Computed values

MoHCl2 in Cmcm was studied in r2SCAN+U+rVV10, where its heat of formation equals -0.72 eV per atom. BaPbLaFeO6 in Pc, monoclinic was studied in r2SCAN+U, where its heat of formation equals -2.37 eV per atom. Ba6Mn2PdTe3O18 in P-3m1, trigonal was studied in r2SCAN+U, where its heat of formation equals -2.25 eV per atom. V3SiN in Cmcm, orthorhombic was studied in r2SCAN, where its heat of formation equals -0.90 eV per atom. Be4CN4 in Cmcm, orthorhombic was studied in PBE, where its heat of formation equals -0.57 eV per atom. BaCu2In2Se5 in P2221, orthorhombic was studied in HSEsol, where its heat of formation equals -0.90 eV per atom. Within r2SCAN, NaMo2O4 in P-1 is found to have a heat of formation of -2.05 eV per atom. CrAsS4 in C2/m, monoclinic was studied in PBE, where its heat of formation equals -0.28 eV per atom. Within r2SCAN, Li2MnOS in Imma is found to have a heat of formation of -1.65 eV per atom. Within r2SCAN+rVV10, Dy3B8S11Cl3 in P21/m, monoclinic is found to have a heat of formation of -1.21 eV per atom. Within r2SCAN, SrSiF6 in R-3m is found to have a heat of formation of -3.81 eV per atom. Within r2SCAN+U, KNi2F7 in Imma, orthorhombic is found to have a heat of formation of -2.14 eV per atom. Cs2Pd2CrS4 in Cmcm, orthorhombic was studied in PBE, where its heat of formation equals -0.79 eV per atom. Within PBE, D03 YMg3 in Fm-3m is found to have a heat of formation of -0.09 eV per atom. Within r2SCAN, YbFeGe in C2/m, monoclinic is found to have a heat of formation of -0.32 eV per atom. Within r2SCAN+rVV10, Ba2SnTe3 in Pmn21, orthorhombic is found to have a heat of formation of -1.46 eV per atom. Within r2SCAN+rVV10, In5BiSb4 in I-4, tetragonal is found to have a heat of formation of -0.17 eV per atom. NaBi(IO3)4 in P1, triclinic was studied in PBE, where its heat of formation equals -0.57 eV per atom. LiMo2BO8 in P2, monoclinic was studied in r2SCAN, where its heat of formation equals -2.19 eV per atom. Within vdW-DF3-opt2, PdSeS in P21/c, monoclinic is found to have a heat of formation of -0.28 eV per atom. Within r2SCAN+rVV10, KPt3Br7 in R3, rhombohedral is found to have a heat of formation of -0.53 eV per atom. Within r2SCAN, Th2TaVN6 in P21/c, monoclinic is found to have a heat of formation of -1.55 eV per atom. Ra11VO13 in Pm, monoclinic was studied in r2SCAN+U, where its heat of formation equals -2.64 eV per atom. Within r2SCAN, ScNiSi in P4/nmm, tetragonal is found to have a heat of formation of -0.82 eV per atom.